Task: estimate the HSEsol result for the (010) surface plane of marcasite-type RuP$_2$ in #58 (film 11.7 angstroms in thickness).
Answer: calculated band gap 1.06 eV
Experimentally, bulk RuP2 (Pnnm) has an optical gap of 0.8 eV (300 K, direct).

Task: estimate the HSE06@PBE result for a two-dimensional structure of BiSb$_3$Se$_6$ in #8 (2-layer stack).
Answer: calculated band gap 0.74 eV

Task: estimate the revPBE+SOC result for Sn$_2$Cu$_2$AgAuPd$_2$ in #6.
Answer: calculated band gap 0.00 eV

Task: estimate the HSE06@PBE result for Ba2InTaO6 in P4/mmm.
Answer: calculated band gap 2.44 eV